DFT results

At the PBEsol level, YTi2Ge2 (I4/mmm) shows a lowest optical-branch frequency at the BZ center (negative for an imaginary mode) of 135.8 cm⁻¹, a phonon-limited basal-plane resistivity at 300 K of 32.82 μΩ-cm, an e-ph resistivity at 300 K (I ∥ c) of 26.37 μΩ-cm, a dimensionless electron–phonon coupling λ_el-ph of 0.374 and an electron mean free path λ (300 K) of 4.115 nm. According to PBEsol, magnesium lead tin sulfide (MgPb2SnS4) (C2/m) (at 3 GPa) has a lowest optical-branch frequency at the BZ center (negative for an imaginary mode) of 55.44 cm⁻¹.